* Sr₂SnBiP₂ in P4mm: DFT (PBE) bulk elastic modulus 41 GPa
* Li₇Ag₂N₃ in R3̄m: DFT (PBE) bulk elastic modulus 63 GPa